Calculations on BiSn₂Ga (01-18) (R3m, #160) with r²SCAN+rVV10 yield a surface energy γ of 0.66 J/m2. With a model fitted to full electron-phonon transport (PBEsol, on bands fitted to HSE06's), we obtain for Li2Si2O5 (Ccc2) an optimal orientation-averaged n-type S²σ from a model fitted to full e-ph matrix elements of 4.4 μW/(cm K²). Calculations on SnNb₂B (P6₃/mmc, #194) with Ziman's formula (on r²SCAN's electron-phonon coupling, with PBEsol's spin-orbit correction) yield a phonon-limited TCR at 300 K (r2SCAN, including any SOC correction) of 0.392 % per K. Calculations on wadsleyite (Mg2SiO4) (Imma) with HSE yield a calculated VBM–CBM gap of 6.63 eV. In experiments on Mg2SiO4 (forsterite, Pnma), the band gap is 8.8 eV (298 K, approximate value). Calculations on ordered AgBTe₁.₅Se₀.₅ (C2, #5) with Boltzmann equation in r²SCAN yield a ratio of coherence conductivity κ_c to total lattice thermal conductivity κ_L at 300 K (BTE with the r2SCAN functional) of 21.61 %, a lattice thermal conductivity anisotropy ratio κ_max/κ_min at 300 K (BTE, r2SCAN) of 1.37, a lattice thermal conductivity along the least conductive direction at 300 K (BTE, r2SCAN) of 0.61 W m-1 K-1, a mean ratio of phonon line width to phonon frequency at 300 K (DFT-BTE, r2SCAN) of 4.45 % and a r2SCAN direction-averaged lattice thermal conductivity κ_L at 300 K of 0.752 W m-1 K-1. With r²SCAN+U, we obtain for VMnCuO₄ (Cmcm, #63) a largest local moment of 4.21 μ_B, a magnetic polarization J of 0.00 T and a FM stabilisation energy against the most favourable competing order of -7 meV per magnetic atom. With an optimally tuned hybrid with spin-orbit coupling, we obtain for CuLuSrSe₃ (Cmcm, #63) a calculated VBM–CBM gap of 2.37 eV. Calculations on ordered Cs₀.₅Rb₀.₅SH (I4/m, #87) with r²SCAN+rVV10 yield a volume of 23.8 Å^3/atom. Calculations on In₂O₅P (P-1, #2) with r²SCAN+rVV10 yield a formation enthalpy of -2.15 eV/atom. With r²SCAN+rVV10, we obtain for H₃O₂ (11-1) (C2/c, #15) a surface energy γ of 0.28 J/m2. Calculations on ditungsten pentoxide (Cmmm, #65) with r²SCANh yield a formation enthalpy of -2.13 eV/atom. As measured, W2O5 (phase not stated) has a formation enthalpy of -1402.6 kJ/mol (298 K). With r²SCAN, we obtain for Ni₅Co₃ (Cmmm, #65) a formation enthalpy of 0.00 eV/atom. With Meep, on r²SCAN, we obtain for Co₃Mn₂Si (Cmmm, #65) a WGP extinction ratio at 365 nm of 38.4 dB and a WGP transmission T (λ = 365 nm) of 65 %. With r²SCAN, we obtain for Zn₅MnZr₆ (101) (Immm, #71) (spin polarisation off) a surface energy γ of 1.94 J/m2. With r²SCAN+rVV10, we obtain for CdCu₂GeSe₃S (Cm, #8) a crystallographic density D_x of 5.51 g/cm³, a formation energy with respect to competing phases of 8 meV/atom and a cohesive energy of the solid of 3.53 eV/atom. Calculations on SrNb4VO12 (P1) with r²SCAN+U yield an elastic shear modulus of 53 GPa and a Young's modulus of 136 GPa. With r²SCAN0, we obtain for Dy₃SbO₃ (C2/m, #12) a crystallographic density D_x of 8.55 g/cm³ and a formation energy with respect to competing phases of 36 meV/atom. With r²SCAN+rVV10, we obtain for In₃Ca₄Ge₄ (001) (C2/m, #12) an E_vac − E_F of 2.88 eV. Calculations on Zn₂BaO₃ (Immm, #71) with DD-r²SCANH with spin-orbit coupling yield an excess of the smallest direct bandgap over the fundamental bandgap at the DD-r2SCANH level of 0.58 eV. With Boltzmann equation in r²SCAN+rVV10, we obtain for In₃AgSb₂Te₂ (P-4m2, #115) (remark: without scattering by electrons) a κ_L,max/κ_L,min (r2SCAN+vdW, 300 K) of 1.61, a vdW-corrected r2SCAN phonon thermal conductivity κ_ph in the direction of poorest heat conduction at 300 K of 1.94 W m-1 K-1 and an orientation-averaged phonon thermal conductivity at 300 K from r²SCAN Boltzmann transport calculations of 2.72 W m-1 K-1. Calculations on SnRhTe (P2₁/c, #14) with r²SCAN+rVV10 yield a formation enthalpy of -0.55 eV/atom. With r²SCAN, we obtain for ordered MgSnAs₀.₅P₁.₅ (C2, #5) a bulk elastic modulus of 60 GPa. With r²SCAN+rVV10, we obtain for Hg₃TeS₂ (Cc, #9) an elastic shear modulus of 13 GPa and a Young's modulus of 36 GPa. Calculations on BaRb₂Br₄ (I-42d, #122) with r²SCAN+rVV10 yield a net spin moment of 0.00 Bohr magnetons per atom.